Calculated properties

Fe4Rh3Pt2 (C2/m) was studied in DFT (r2SCAN), where its plasma frequency equals 4.21 eV, its rms Fermi velocity equals 4.17 ×10⁵ m/s, its resistivity times mean free path equals 15.1 ×10⁻¹⁶ Ω m², its lowest plasma frequency equals 3.81 eV, its highest plasma frequency equals 4.76 eV and its resistivity times mean free path along best axis equals 12.8 ×10⁻¹⁶ Ω m². Pd5Zn6 (Immm) was studied in DFT (r2SCAN), where its reflectance (450 nm) equals 52 %, its reflectance (550 nm) equals 60 %, its reflectance (633 nm) equals 68 % and its reflectance (650 nm) equals 69 %. Within r²SCAN shifted to the HSE06 gap, AmGe(PO4)2 (C2/m) is found to have a computed onset above band gap of 0.42 eV, an onset of direct absorption at 10 per μm of 4.12 eV, a direct absorption at 589 nm of 1.1 per μm and an efficiency of an ideal solar cell 0.5 μm thick by direct absorption of 20.5 %. Within DFT (r2SCAN), Fe5CoGa2 (Pbam) is found to have a mean Bader charge (Fe) of 0.08 e, a mean Bader charge (Co) of -0.20 e and a mean Bader charge (Ga) of -0.10 e. Within DFT (r2SCAN), BaCuMnS3 (Cmcm) is found to have a volume of 21 Å³/atom. Within DFT (r2SCAN), MgNiRuGe (F-43m) is found to have an absorption of a small sphere in water (400 to 700 nm) of 17 μm²/μm³ and an absorption of a small sphere in water (700 to 1350 nm) of 6.6 μm²/μm³. Mg10PtBi4 (I4/m) was studied in r²SCAN+rVV10, where its electrons per atom (filled shells, Pt 5d) equals 9.5, its band centre from the valence band top (filled shells, Pt 5d) equals -3.36 eV, its electrons per atom (filled shells, Bi 6s) equals 1.9, its band centre from the valence band top (filled shells, Bi 6s) equals -11.37 eV, its electrons per atom (filled shells, Bi 6p) equals 5.0 and its band centre from the valence band top (filled shells, Bi 6p) equals -2.93 eV. RhPd2Pt3 (P4/mmm) was studied in DFT (r2SCAN), where its elastic constant (C11) equals 373 GPa, its elastic constant (C12) equals 138 GPa, its elastic constant (C13) equals 184 GPa, its elastic constant (C33) equals 284 GPa, its elastic constant (C44) equals 92.7 GPa and its elastic constant (C66) equals 48.4 GPa. ScZr3P4 (P2/c) was studied in DFT (r2SCAN), where its permittivity at 633 nm (ε1) equals 2.2 and its permittivity at 633 nm (ε2) equals 8.0. Within r²SCAN+rVV10, Rb2TlBiBr6 (P2_1/c) is found to have a formation energy of -1.3 eV/atom. In6GaBi4 (P-6m2) was studied in r²SCAN+rVV10, where its width of hyperbolic range equals 0.00 eV and its mean interband ε2 from 800 to 2500 nm equals 105. Hf4Ga3 (P6/mmm) was studied in DFT (r2SCAN), where its volume equals 18 Å³/atom. Within r²SCAN+rVV10, Ra2Po3 (P-1) is found to have a hole mass (at 24° from [1−11]) of 0.44 m_e, a hole mass (at 20° from b) of 0.67 m_e and a hole mass (at 17° from [1−1−1]) of 0.85 m_e. Within r²SCAN+rVV10, Rb2K2ZnAs2 (R-3m) is found to have a distance to the next valence band of 0.18 eV. Ag2CdSnTe3S (Cm) was studied in r²SCAN+rVV10, where its elastic constant (C11) equals 66.1 GPa, its elastic constant (C12) equals 29.1 GPa, its elastic constant (C13) equals 39.3 GPa, its elastic constant (C22) equals 70.5 GPa, its elastic constant (C23) equals 42.2 GPa and its elastic constant (C33) equals 56.6 GPa. Within DFT (r2SCAN), BaIr2Zn (R3m) is found to have a sizes of spin moments (with spin-orbit coupling, Ir) of 0.34 μB and a net spin moment (with spin-orbit coupling) of 0.65 μB per formula unit. GdWO4Cl (C2/m) was studied in DFT (r2SCAN), where its Curie Weiss temperature equals -0.42 K. NbMnP2 (Pnma) was studied in DFT (r2SCAN), where its largest spin moment within a sphere equals 2.86 μB and its best other order less best altermagnet equals -48 meV per magnetic atom. C18H16 (C2/c) was studied in r²SCAN+rVV10, where its electron effective mass equals 2.70 m_e. Within r²SCAN+rVV10, ZnCr2Te4 (Fd-3m) is found to have a field gradient's asymmetry (Te) of 0.00. Within DFT (r2SCAN), K2SrCu(NO2)6 (Fmmm) is found to have a bulk over shear modulus of 2.50, a longitudinal sound speed of 4.32 km/s, a transverse sound speed of 2.21 km/s, a mean sound speed of 2.48 km/s, a Debye temperature of 311 K and a minimum lattice thermal conductivity of 0.86 W/(m K). RhPd2 (Immm) was studied in DFT (r2SCAN), where its computed band gap equals 0.0 eV. Within DFT (r2SCAN), TiTa3Mn4 (P4/mmm) is found to have an electrons per atom (filled shells, Ti 3d) of 2.9, a band centre from the Fermi level (filled shells, Ti 3d) of -1.62 eV, an electrons per atom (filled shells, Ta 5d) of 4.0, a band centre from the Fermi level (filled shells, Ta 5d) of -2.63 eV, an electrons per atom (filled shells, Mn 3d) of 6.0 and a band centre from the Fermi level (filled shells, Mn 3d) of -1.59 eV. AgInSn (Cm) was studied in DFT (r2SCAN), where its permittivity at 633 nm (ε1) equals -22 and its permittivity at 633 nm (ε2) equals 28.